| formula | space group | method | remark | result |
|---|---|---|---|---|
| Rb6OTe2 | Fm-3m | r2SCAN meta-GGA | - | lattice constant a 11.09 Å; density 3.816 g/cm³; mean distance to the nearest neighbour 2.920 Å; mean distance from Rb to its nearest neighbour 2.633 Å |
| SnAuCu | I4/mmm, no. 139 | optB88-vdW | - | volume 19 Å³/atom |
| Ga2InAs3 | Imm2, no. 44 | DFT (PBEsol) | - | density 5.430 g/cm³; mean distance to the nearest neighbour 2.478 Å; lattice constant a 4.100 Å; lattice constant b 12.30 Å; lattice constant c 5.808 Å; mean distance from the As site to its 4 nearest neighbours 2.515 Å |
| NaCsO | P4/nmm, no. 129 | DFT-LDA | doubtful: it relaxed to a cell whose proportions differ from the given one's by over 8% | volume 19 Å³/atom |